Formula & Case & Method & Remark & Result \\
\hline
cyclo[CH(SiH)CHCHCHCH](ads) → Cp(ads) + SiH(ads) on tetragonal MoSi$_{2}$(110) with Mo/Si termination & - & harmonic transition-state theory on RPBE//rev-vdW-DF2 & - & log10 of the forward rate constant in s⁻¹ (200 °C) 7.8; log10 of the forward rate constant in s⁻¹ (300 °C) 8.9; log10 of the forward rate constant in s⁻¹ (400 °C) 9.6; log10 of the backward rate constant in s⁻¹ (300 °C, per site at unit coverages) 8.4 \\
the reaction Al(N(CH3)2)3Cl* → Al(N(CH3)2)3* + Cl* on Al/Ru-terminated RuAl(110) & - & harmonic transition-state theory on RPBE//rev-vdW-DF2 & - & log10 of the forward rate constant in s⁻¹ (200 °C) 12.4; log10 of the forward rate constant in s⁻¹ (300 °C) 12.6; log10 of the forward rate constant in s⁻¹ (400 °C) 12.7; log10 of the backward rate constant in s⁻¹ (300 °C, per site at unit coverages) 8.0 \\
surface reaction MoOCl$_{4}$* + SiCl$_{3}$* ⟶ MoOCl$_{3}$* + SiCl$_{4}$* on the Si-terminated Mo$_{5}$Si$_{3}$(110) slab & - & harmonic transition-state theory on optB88-vdW//rev-vdW-DF2 & the same calculation in rev-vdW-DF2 missed its lab check on barriers; the barrier may be too low, as DFT didn't follow the whole path; a much lower path may exist & log10 of the forward rate constant in s⁻¹ (200 °C, per site at unit coverages) -0.3; log10 of the forward rate constant in s⁻¹ (300 °C, per site at unit coverages) 1.9; log10 of the forward rate constant in s⁻¹ (400 °C, per site at unit coverages) 3.5 \\
reaction Al(iPr-amd)(CH3)* → Al(iPr-amd)* + CH3* on Al-terminated NiAl(100) & iPr-amd: N,N'-diisopropylacetamidinate & harmonic transition-state theory on r²SCAN+rVV10//rev-vdW-DF2 & the same calculation in rev-vdW-DF2 missed its lab check on barriers; a much lower path may exist & log10 of the forward rate constant in s⁻¹ (200 °C) 1.2; log10 of the forward rate constant in s⁻¹ (300 °C) 3.7; log10 of the forward rate constant in s⁻¹ (400 °C) 5.4; log10 of the backward rate constant in s⁻¹ (300 °C, per site at unit coverages) 2.9 \\